Calculations on a free-standing (100) film of 6 cation layers cut from θ (C2/m) Al2O3 (indexed on a 11.8 × 2.9 × 5.6 Å cell, 2×1 cell, with 1 × (O replaced by 2 Cl) on each face per 33 Å² cell) with r2SCAN on r2SCAN+rVV10 geometries (remark: not checked against measurements) yield a specific surface energy (mean of both faces, relative to the crystal and free HCl and H2O at 0 K) of 1.1 J/m^2, a formation energy relative to the bulk α (corundum, R-3c) phase and gas-phase HCl and H2O at 0 K of 237.7 meV per cation, a ΔE of the parent bulk vs. α (corundum, R-3c) of 54.6 meV per cation, a reaction energy relative to the bare film per O replaced by 2 Cl, consuming HCl and releasing H2O (negative if favorable) of 0.578 eV and a size of the vacuum-level shift from one face to the other of 0.01 eV.

Calculations on a slab model of the orthorhombic Pbcn Hf0.5Zr0.5O2 (001) surface (free-standing, 4 cation layers) (indices defined for lattice constants 5.0, 5.7, 5.2 Å, hafnium and zirconium occupying alternate planes, nothing adsorbed) with r2SCAN on r2SCAN+rVV10 geometries (remark: not checked against measurements; it may have no barrier to the lower form; only metastable) yield a specific surface energy (mean of both faces) of 1.7 J/m^2, an E_rel (reference: bulk monoclinic P21/c) of 857.0 meV per cation and a size of the vacuum-level shift from one face to the other of 0.00 eV.